- HfZnGa2 (space group P4/mmm), (111) facet: DFT-r2SCAN work function 4.51 eV
- HgGa2 (space group P-3m1), (11-21) facet: r2SCAN+rVV10 work function 4.30 eV
- ScGe3 (space group Cmcm), (151) surface: DFT-r2SCAN work function 4.44 eV
- LiScIrSb (space group F-43m), (110) facet: DFT-r2SCAN work function 2.59 eV
- Cu7Ag (space group Pmmm), (014) facet: DFT-r2SCAN work function 4.78 eV
- KAu4Ga6 (space group I4/mmm), (105) facet: DFT-r2SCAN work function 3.81 eV
- TiOF (space group P21/c), (100) facet: r2SCAN+rVV10 work function 3.11 eV
- PdP (space group P63/mmc), (11-21) surface: DFT-r2SCAN work function 5.01 eV
- Fe4CoNi2 (space group R-3m), (11-23) facet: DFT-r2SCAN work function 4.27 eV
- TaP (space group P-6m2), (11-22) surface: DFT-r2SCAN work function 3.93 eV
- Ta6O (space group P-1), (001) surface: DFT-r2SCAN work function 4.53 eV
- Li4SiSb3 (space group Im-3m), (110) facet: DFT-r2SCAN work function 3.74 eV
- PdPtSe2 (space group Pmmm), (011) surface: DFT-r2SCAN work function 5.38 eV
- CsLaCuTe3 (space group Cmcm), (010) facet: r2SCAN+rVV10 work function 3.16 eV
- Mg5Tl2Ga (space group I4/mcm), (101) facet: DFT-r2SCAN work function 3.81 eV
- ThAu2Sn (space group P63/mmc), (10-10) facet: DFT-r2SCAN work function 4.38 eV